Simulation summary

At the r2SCAN+rVV10 level, the etch step (*Si)GeF3 + HF(g) → *SiH + GeF4(g) (HF breaking the last Ge-Si back bond) on Si(111), with one H on each top Si atom (1.15 nm² cell) (remark: its k-points omit Γ, so the gap may be too wide) shows a lowest unoccupied level of the slab (after the step, with any gaseous product gone, relative to vacuum) of -3.62 eV.